ZrO2 (polar orthorhombic, No. 29) doped with Ba and W on 3.12% and 3.12% of the cation sites respectively, fully relaxed, one Zr30BaWO64 special quasirandom structure (SQS), single-domain, x_1 along the long axis and x_3 along P, with P referenced to fluorite by hybrid DFT (HSE06) (remark: not checked against measurements) → piezoelectric modulus e33 -1.93 C/m2, piezoelectric modulus e31 -3.29 C/m2, piezoelectric modulus e32 -1.80 C/m2, piezoelectric modulus e15 -0.50 C/m2, piezoelectric modulus e24 0.63 C/m2
Ru2Si (Pnma), off-center O on the Ru site, Ru (4c), 1NN: Si, 2.44 Å by r2SCAN + defect scattering theory (remark: not checked against measurements) → Δρ_0,avg/c in the dilute limit 56.7 μΩ cm per at.%, dρ_0,a/dc (c → 0) 75.5 μΩ cm per at.%, b-axis residual resistivity per atomic percent in the dilute limit 34.3 μΩ cm per at.%, residual resistivity increase per at.% of defects along [001], dilute limit 60.4 μΩ cm per at.%
adsorbed Mg3 cluster on an α-cristobalite SiO2(101) slab with areal densities of 2.4 nm⁻² for OSi(CH3)3 and 2.4 nm⁻² for OH, most favorable adsorption geometry found, cluster unreacted with the surface by rev-vdW-DF2 (remark: the same calculation in r2SCAN+rVV10 missed its lab check; may include a change of the surface itself; an atom lies within the surface) → excess energy per atom relative to the bulk metal 1.09 eV, average binding energy per atom of the supported cluster, free-atom reference (positive = bound) 0.28 eV
clean Cu(100) surface, Zr atom (bonded to 4 Cl, and to 5 Cu of the surface) of intact adsorbed ZrCl4, coverage 0.99 × 10¹⁴ cm⁻² by r2SCAN on r2SCAN+rVV10 geometries → Q_Bader of Zr (ground state) 2.05 e, Bader atomic charge q(Zr) in the core-hole final state, hole charge counted 1.67 e, Bader electron gain ΔN of the adsorbate in response to core ionization (overestimates the transferred charge) 1.21
Zn2SiO4 (amorphous), reaction Zn-O + H2 → Zn-H + H-O of one molecule with one Zn-O bond, at one 2.01 Å bond picked for a low product, with the attacked Zn bonded to 5 O, and the leaving O to 1 Si and 2 Zn at angles of 95° and 140° to the bond, with the molecule beside it, before it reacts by r2SCAN+rVV10 (remark: a learned potential made the glass) → q_Bader(attacked Zn) 1.39 e, Bader charge on the leaving O atom -1.49 e, partial charge (Bader) on the attacking H of the molecule 0.05 e, Bader charge of the transferred hydrogen -0.05 e
a regular Si-Si bond with added O near the interface of SiO2 on Si0.75Ge0.25(001) strained to Si, 1.6 Å into the Si0.75Ge0.25 from interface 1 by DFT (r2SCAN) (remark: one site in one model; not checked against measurements) → energy gain on capture of a free O atom (positive if bound) without change of the charge state 0 7.28 eV, binding energy (BE) relative to gas-phase atomic O (E_F − E_VBM = 0 in Si0.75Ge0.25, positive means bound) 7.28 eV, oxygen binding energy referenced to the isolated atom (Fermi energy at the center of the Si0.75Ge0.25 bandgap, positive if favorable) 7.28 eV, O binding energy E_b (free-atom reference, positive if bound, E_F at the Si0.75Ge0.25 CBM) 7.28 eV
Al3N4Y (Cm), Re dopant on an Al site, atomically ordered alloy, substitution at the 2a Wyckoff site, 4 neighbouring N atoms, average site–N distance 1.96 Å by hybrid DFT (HSE06) (remark: a charge may not be stable) → zero-phonon energy for hole capture at a centre of charge +1 2.23 eV, Franck–Condon shift for hole capture at charge +1 1.13 eV, average phonon energy for hole capture in charge state +1 54 meV, Huang–Rhys factor (lower bound) for hole capture in the +1 charge state 21.0, classical hole capture barrier (q = +1) 0.27 eV, vertical emission energy for radiative hole capture by the +1 state 1.10 eV
metathesis reaction MoBr4 + BCl3 → MoBr3Cl + BBrCl2 in the gas phase by PW6B95-D3(BJ)//ωB97X-D3(BJ) (remark: not checked against measurements; one step's saddle wasn't found in DFT) → enthalpy of the transition state at 298 K relative to the separated reactants for step 2 of 2 on the triplet pathway 20.1 kJ/mol
wurtzite aluminium nitride, Ag dopant on an Al site, charge -1, spin 1/2, about C3v symmetry, nucleus: Al with 4 N at 1.84 to 1.91 Å, 4.97 Å from the atom with the most spin, mean of 3 alike by PBEsol on HSE06 geometries (remark: the isotropic part lacks core polarization) → isotropic hyperfine parameter a for ²⁷Al 3.46 MHz, ²⁷Al anisotropic hyperfine constant b (A∥ = a + 2b) 1.00 MHz
Cl abstraction from adsorbed SiCl2OC(CH3)(CHC(CH3)(O)) to give adsorbed SiClOC(CH3)(CHC(CH3)(O)) and adsorbed Cl on the Sc/Si-terminated ScSi(010) surface (axes c < a < b) by r2SCAN+rVV10//rev-vdW-DF2 (remark: the same calculation in rev-vdW-DF2 missed its lab check) → reaction barrier measured from the adsorbed reactant 0.16 eV
a-In2O3, In atom (with a share of the trapped electrons; neighbours O at 2.06, 2.13, 2.19 and 2.29 Å; nearest metal In at 2.93 Å; 2.93 Å from the defect) at interstitial H (charge -1; as a hydroxyl; nearest metals In at 2.4 Å, In at 2.6 Å, In at 2.6 Å, In at 2.9 Å and In at 2.9 Å) by HSE06 ΔSCF on r2SCAN geometries (remark: not checked against measurements; a learned potential made the glass; it may ionize in a larger cell; metals trap two of the electrons, and in HSE06 such forms are almost never as stable as charge +1; includes a lasting rearrangement of the glass; without the cell's charged background, about 0.2 eV higher per unit of positive charge) → In 3d BE shift vs. mean In BE of the defect-free film -0.31 eV
clean Al(111) surface, Cl atom (in Cl3Si; bonded to Si; one of 3 alike) of the adsorbed product of the step SiCl4 → SiCl3* + Cl*, coverage 0.91 × 10¹⁴ cm⁻² by PBEsol ΔSCF on r2SCAN+rVV10 geometries (remark: its lab check passed, but had no case like this; the product may have lower forms) → Cl 2p3/2 binding energy (referenced to the Fermi level, calibrated to one measured line) 199.26 eV
rutile GeO2 (P42/mnm) with Nb on 2.08% of the Ge sites (7.5×10²⁰ cm⁻³), periodic array of neutral dopants, at the undoped r2SCAN lattice, no spin-orbit coupling by DFT (r2SCAN) (remark: not checked against measurements) → dopant scattering strength for electrons 1.07 eV from the band edge at scattering vector 0.62 Å⁻¹, as rms matrix element times cell volume 14 eV Å³
hydroxylated α-phase Al2O3(0001) at 15.3 bridging OH per nm², reaction O-GaEt2* + H2O → O-GaEt(OH)* + C2H6 (co-reactant's ligand exchange; following O-H* + GaEt3 → O-GaEt2* + C2H6; the grafted Ga is bonded to one O and one OH of the surface), 1.37 nm² supercell by HSE06-D3(BJ)//r2SCAN+rVV10 (remark: r2SCAN+rVV10 missed its lab check on barriers) → intrinsic activation energy (adsorbed state to transition state) 1.14 eV, relative energy of the TS (separated reactants = 0) 0.55 eV, E_a,rev (from adsorbed products) 1.87 eV
Sr+Si co-substituted rocksalt AlN (cation-site fractions: 4.17% Sr, 4.17% Si), unstressed, disorder represented by a single Al44Sr2Si2N48 quasirandom cell by DFT (LDA) (remark: the same calculation in r2SCAN+rVV10 missed its lab check) → total energy difference with respect to the wurtzite phase 307.2 meV per formula unit
4H-SiC (P63mc), S on C's site next to a vacancy of C, 4H polytype, charge +1, spin 1/2, on the hexagonal site of C and the quasi-cubic site of C, about Cs symmetry by hybrid DFT (HSE06) → total carbon spin population 0.35 electrons, total sulfur spin population 0.00 electrons, total silicon spin population 0.65 electrons
baddeleyite-type hafnium(IV) oxide, La dopant on a Hf site complexed with a Lu dopant on a Hf site, charge -1, spin 1/2, about C1 symmetry, nucleus: O with 1 O at 2.13 Å, 3 Hf at 2.19 to 2.21 Å and 1 Lu at 2.47 Å, 2.13 Å from the atom with the most spin by hybrid DFT (HSE06) (remark: this charge is never the stable one) → atomic p spin population ρ_p (PAW sphere) 0.340 electrons
α-quartz GeO2 (P3121), Hf on Ge's site next to Si on Ge's site, charge 0, atom: Hf with 4 O at 1.94 Å, part of the defect by PBEsol ΔSCF on r2SCAN geometries (remark: such values missed their lab check, which had only other elements; the frozen core may make Hf's shifts 10 to 20% too large) → Hf 4f core-level shift with respect to Hf_Ge in the 0 charge state 0.05 eV
gaseous Co(CO)2(NO)(NH3), name: amminedicarbonyl(nitrosyl)cobalt by binary-encounter-Bethe (BEB) theory on G0W0 levels//ωB97X-D3(BJ) (remark: not checked against measurements; spin-contaminated) → total electron ionization cross section at 8 eV 0.0805 Å², total electron ionization cross section at 10 eV 0.680 Å², total electron ionization cross section at 12 eV 1.36 Å², total electron ionization cross section at 15 eV 2.38 Å², total electron ionization cross section at 20 eV 5.18 Å², total electron ionization cross section at 30 eV 10.1 Å²
clean, 2×1-reconstructed (001) face of germanium, band of the symmetric Ge-H stretch of GeH3 bonded to Ge (one mode per cell) at the reacting site after the step GeH4(g) → GeH3* + H* (at the two atoms of one dimer (bare Ge and bare Ge)), cell area 2.6 nm² by DFT-PBEsol (remark: not checked against measurements; the product may have lower forms; rough, from few k-points) → in-plane IR intensity per cell (x + y) 66 km/mol
clean Mo(110) surface, surface Mo atom (bonded to 10 Mo, and to 2 O and Ru of the adsorbate; level with the adsorbate-free surface's top heavy atom) beside intact adsorbed Ru(acac)3, coverage 0.65 × 10¹⁴ cm⁻² by r2SCAN ΔSCF on r2SCAN+rVV10 geometries (remark: its lab check passed, but had no case like this; partly dissociated, with a bond stretched by over 18%; at best metastable, as a reacted form is lower) → Mo 3d5/2 binding energy (referenced to the Fermi level, calibrated to one measured line) 228.10 eV, XPS chemical shift of Mo 3d5/2 from the substrate component 0.21 eV, initial-state contribution to the substrate-referenced molybdenum 3d5/2 binding-energy shift 0.29 eV, final-state contribution to the Mo 3d5/2 core-level shift relative to the substrate peak -0.08 eV
hafnium zirconate (Pc), F dopant on an O site complexed with H at an interstitial site, O position, neighbour shell 1 Hf + 2 Zr averaging 2.11 Å, spin moment 1 μB at q = +1, 0 μB at q = 0, metastable at q = +1 by DFT (r2SCAN) (remark: one charge is never the lowest (negative U); such values missed their lab check) → effective harmonic phonon energy of the q = +1 potential energy curve in the +1/0 configuration coordinate diagram 30 meV, energy released on relaxing charge state 0 from the equilibrium geometry of charge state +1 to its own 1.83 eV, Huang–Rhys factor in charge state 0, starting from the geometry of charge state +1 43, effective harmonic phonon energy of the q = 0 potential energy curve in the +1/0 configuration coordinate diagram 39 meV, emission FWHM at 0 K for electron capture in charge state +1 0.60 eV
Bi substituting for Au at the Σ7 (321)[-111] symmetric tilt grain boundary in fcc Au, 1 Bi atom per 0.32 nm² of GB, loaded normal to the GB at 0 K, lateral dimensions fixed, 44-site bicrystal, minimum width 5.1 Å, GB spacing 12 Å, strain relative to the clean bicrystal length, tension positive by RPBE → axial stress at an applied strain of 0% -3.0 GPa, axial stress at an applied strain of 3% 0.9 GPa, axial stress at an applied strain of 6% 3.7 GPa, axial stress at an applied strain of 9% 5.0 GPa, axial stress at an applied strain of 10.5% 5.5 GPa, axial stress at an applied strain of 11.25% 4.2 GPa
CH3CH(CH3)NC(CH3)NC(CH3)CH3 adsorbed on the Al-terminated NiAl(100) surface by detailed balance with unit sticking on r2SCAN+rVV10//rev-vdW-DF2 (remark: the same calculation in rev-vdW-DF2 missed its lab check on binding energies) → desorption rate constant at 200 °C, log10(k/s⁻¹) -19.4, desorption rate constant at 300 °C, log10(k/s⁻¹) -12.5, desorption rate constant at 400 °C, log10(k/s⁻¹) -7.7